Simulation summary

* zinc-blende InP (space group F-43m), Na on In's site, charge -1, spin 1/2, about C3v symmetry, nucleus: In with 4 P at 2.55 to 2.56 Å, 4.52 Å from the atom with the most spin, mean of 3 alike: r²SCAN on HSE06 geometries (remark: the isotropic part lacks core polarization; in a test radical the isotropic part was over 25% off the all-electron value) Fermi contact hyperfine parameter a of ¹¹⁵In -16.8 MHz, ¹¹⁵In anisotropic HF coupling A_aniso (A∥ = A_iso + 2A_aniso) -0.64 MHz
* bixbyite In2O3 (space group Ia-3), Ga on In's site next to interstitial O, charge +1, spin 1/2, on the In site with 6 O at a mean 2.19 Å, about C1 symmetry, nucleus: In with 6 O at 2.09 to 2.23 Å, 3.17 Å from the atom with the most spin: DD-PBE0 on HSE06 geometries (remark: the isotropic part lacks core polarization) Fermi contact hyperfine parameter a of ¹¹⁵In -20.6 MHz, ¹¹⁵In anisotropic HF coupling A_aniso (A∥ = A_iso + 2A_aniso) 0.86 MHz
* monoclinic indium gallium zinc oxide (space group P2/m), F interstitial (F_i), Ga and Zn ordered in rows, charge +2, spin 3/2, about Cs symmetry, nucleus: In with 6 O at 2.14 to 2.25 Å, 7.38 Å from the atom with the most spin, mean of 2 alike: r²SCAN on HSE06 geometries (remark: the isotropic part lacks core polarization) Fermi contact hyperfine parameter a of ¹¹⁵In -5.34 MHz, ¹¹⁵In anisotropic HF coupling A_aniso (A∥ = A_iso + 2A_aniso) 0.08 MHz